With r2SCAN meta-GGA, we obtain for Li₃Al(BO₃)₂ in P-1 an electron DOS mass mde of 0.62 m₀, a conduction-band effective DOS at room temperature of 1.2e+19 per cm³, a CB1–CB2 separation of 1.49 eV, a hole eff. mass of 9.4 m₀, a hole DOS effective mass of 9.2 m₀ and a hole effective density of states (Nv) at room temperature of 7e+20 per cm³. Calculations on Ba₆AuP₃ in P2₁/m with r2SCAN+rVV10 yield an average Bader volume per Ba atom of 33.2 Å^3, an average Bader volume per Au atom of 47.4 Å^3 and an average Bader volume per P atom of 46.4 Å^3. With r2SCAN meta-GGA, we obtain for Zr7PS12 in R-3 a L* (CIELAB colour) of 67, a CIELAB a* of -4, a CIE 1976 b* coordinate of -2 and a CIELAB chroma of 4. Calculations on Eu₂FeH₆ in Fm-3m with r2SCAN meta-GGA yield a saturation magnetisation μ_0M_s of 1.70 T. Calculations on Zr₂Cu₇ in C2/m with r2SCAN meta-GGA yield a number of electrons in occupied 4d states per Zr atom of 3.3, a band center ε_4d − EF of occupied Zr states of -2.37 eV, a number of electrons in occupied 3d states per Cu atom of 9.7 and a band center ε_3d − EF of occupied Cu states of -3.36 eV. Calculations on AgIn₄AlSe₈ in P-42m with r2SCAN+rVV10 yield an effective mass of conduction electrons within the a–b plane of 0.15 m₀ and an effective mass of electrons along the crystallographic c axis of 0.20 m₀. With r2SCAN+rVV10, we obtain for CuPO₃F·2H₂O in P2₁/c an effective mass of holes in the c direction of 4.4 m₀ and a b-axis hole mass mh,b of 7.0 m₀. Calculations on Cu₂MgMnS₄ in I-42m with r2SCAN meta-GGA yield a λ_dip (reflectance) of 660 nm and a dip reflectance of 4 %. Calculations on CsLi2TlCl6 in Cm with r2SCAN+rVV10 yield a distance to the convex hull of 55 meV per atom, a cohesive energy per atom of 3.11 eV atom⁻¹, a volumetric mass density of 3.32 g/cc and a formation energy with SOC of -1.681 eV atom⁻¹. Calculations on RaPb₂Br₆ in P-31m with r2SCAN+rVV10 yield a calculated smallest valence-to-conduction band separation at the same k-point of 3.62 eV and a calculated fundamental gap including spin–orbit effects of 2.96 eV. With r2SCAN meta-GGA, we obtain for BaMgCu₂Si₂ in P-3m1 a number of electrons in occupied 5p states per Ba atom of 6.0, a band center ε_5p − EF of occupied Ba states of -13.49 eV, a number of electrons in occupied 3d states per Cu atom of 9.7, a band center ε_3d − EF of occupied Cu states of -3.53 eV, a number of electrons in occupied 3p states per Si atom of 3.8 and a band center ε_3p − EF of occupied Si states of -2.64 eV. With r2SCAN meta-GGA, we obtain for NaTlAs2O6 in C2/c a formation energy from the elements of -1.38 eV atom⁻¹.